rhombohedral Cu2Mg3S4 in No. 166 by r2SCAN → mass density 3.69 g/cm^3, formation energy with respect to competing phases 36 meV per atom, crystal binding energy relative to isolated atoms 3.91 eV per atom
Ra3LaCoO6 in R-3c by r2SCAN → mass density 8.44 g/cm^3, crystal binding energy relative to isolated atoms 5.30 eV per atom
tetragonal Nb3CuPb in No. 129 by r2SCAN → mass density 9.42 g/cm^3, crystal binding energy relative to isolated atoms 5.11 eV per atom, N(E_F) 0.648 per eV per atom
tetragonal BaAgSF in No. 129 by r2SCAN → mass density 5.83 g/cm^3, formation energy with respect to competing phases -35 meV per atom, crystal binding energy relative to isolated atoms 4.45 eV per atom
trigonal LaYHf2Be5 in No. 164 by r2SCAN → mass density 6.52 g/cm^3, crystal binding energy relative to isolated atoms 4.56 eV per atom, N(E_F) 0.398 per eV per atom
rhombohedral Mg(BF4)2 in No. 148 by r2SCAN → mass density 2.41 g/cm^3, formation energy with respect to competing phases 7 meV per atom, crystal binding energy relative to isolated atoms 5.20 eV per atom
tetragonal PbBr in No. 139 by r2SCAN+rVV10 → mass density 6.75 g/cm^3, formation energy with respect to competing phases 283 meV per atom, crystal binding energy relative to isolated atoms 2.78 eV per atom, N(E_F) 0.22 per eV per atom
orthorhombic KVO3 in No. 57 by r2SCAN → mass density 2.93 g/cm^3, formation energy with respect to competing phases -19 meV per atom, crystal binding energy relative to isolated atoms 5.35 eV per atom; vs experimental value: density = 2.848 g/cm³ (orthorhombic, calculated from measured cell, X-ray density)
tetragonal V4GaGe2Si in No. 140 by r2SCAN → mass density 6.67 g/cm^3, crystal binding energy relative to isolated atoms 4.54 eV per atom, N(E_F) 0.604 per eV per atom
CsBr2F in P4mm by r2SCAN → mass density 3.84 g/cm^3
cubic CaAu in No. 221 by PBE → mass density 8.15 g/cm^3, formation energy with respect to competing phases 30 meV per atom, crystal binding energy relative to isolated atoms 3.26 eV per atom, N(E_F) 0.73 per eV per atom
orthorhombic Ca2SiS4 in No. 62 by r2SCAN → mass density 2.27 g/cm^3, formation energy with respect to competing phases -40 meV per atom, crystal binding energy relative to isolated atoms 4.72 eV per atom
rhombohedral Ba3AlSnF5 in No. 160 by LDA → mass density 5.22 g/cm^3
V2Si2O9 in P3m1 by r2SCAN → mass density 2.15 g/cm^3, formation energy with respect to competing phases 52 meV per atom, crystal binding energy relative to isolated atoms 6.08 eV per atom
monoclinic Na2BiF5 in No. 8 by r2SCAN → mass density 4.71 g/cm^3
monoclinic Pb7BeI16 in No. 8 by r2SCAN+rVV10 → mass density 5.69 g/cm^3, formation energy with respect to competing phases 33 meV per atom, crystal binding energy relative to isolated atoms 2.70 eV per atom
orthorhombic Cr2TcRu3Ge2 in No. 47 by PBEsol → mass density 10.31 g/cm^3, N(E_F) 0.73 per eV per atom
hexagonal DyRh3B2 in No. 191 by r2SCAN → mass density 10.45 g/cm^3, formation energy with respect to competing phases -1 meV per atom, N(E_F) 0.36 per eV per atom
tetragonal La2Cu2Ag in No. 139 by PBE → mass density 7.18 g/cm^3, crystal binding energy relative to isolated atoms 3.65 eV per atom, N(E_F) 1.05 per eV per atom
orthorhombic TiNb5Ni2Si6 in No. 44 by r2SCAN → mass density 6.36 g/cm^3, crystal binding energy relative to isolated atoms 6.00 eV per atom, N(E_F) 0.39 per eV per atom
orthorhombic NiGe by r2SCAN → mass density 8.21 g/cm^3, crystal binding energy relative to isolated atoms 4.53 eV per atom, N(E_F) 0.284 per eV per atom
monoclinic TlOCl in No. 12 by r2SCAN+rVV10 → mass density 7.31 g/cm^3, formation energy with respect to competing phases 8 meV per atom, crystal binding energy relative to isolated atoms 3.05 eV per atom
B19 MoPt by PBE → mass density 15.72 g/cm^3, formation energy with respect to competing phases -50 meV per atom, crystal binding energy relative to isolated atoms 6.25 eV per atom, N(E_F) 0.85 per eV per atom; vs experimental value: MoPt (phase not stated): density = 15.7 g/cm³ (approximate)
orthorhombic Pd8P in No. 65 by r2SCAN → mass density 10.89 g/cm^3, formation energy with respect to competing phases 15 meV per atom, crystal binding energy relative to isolated atoms 4.26 eV per atom, N(E_F) 0.70 per eV per atom
trigonal NiInSbO6 in No. 149 by r2SCAN+rVV10 → mass density 6.57 g/cm^3, formation energy with respect to competing phases 37 meV per atom, crystal binding energy relative to isolated atoms 4.52 eV per atom
tetragonal CsSnBr3 by r2SCAN+rVV10 → mass density 4.29 g/cm^3, formation energy with respect to competing phases 1 meV per atom, crystal binding energy relative to isolated atoms 3.09 eV per atom
cubic Al4C3 in No. 227 by r2SCAN → mass density 3.06 g/cm^3, crystal binding energy relative to isolated atoms 5.52 eV per atom; vs experimental value: Al4C3 (D71, R-3m): density = 2.95 g/cm³
monoclinic Li6CaThN4 in No. 10 by r2SCAN → mass density 4.85 g/cm^3, formation energy with respect to competing phases 50 meV per atom, crystal binding energy relative to isolated atoms 3.85 eV per atom
monoclinic LiBiO3 in No. 12 by r2SCAN+rVV10 → mass density 6.89 g/cm^3, formation energy with respect to competing phases 69 meV per atom, crystal binding energy relative to isolated atoms 3.87 eV per atom
ErCuH in R-3m by r2SCAN → mass density 8.76 g/cm^3, formation energy with respect to competing phases 162 meV per atom, N(E_F) 0.45 per eV per atom
orthorhombic LiSbO3 in No. 52 by r2SCAN → mass density 5.42 g/cm^3, formation energy with respect to competing phases -51 meV per atom, crystal binding energy relative to isolated atoms 4.38 eV per atom
orthorhombic Y2Ru2SnC in No. 71 by PBEsol → mass density 7.17 g/cm^3, N(E_F) 0.31 per eV per atom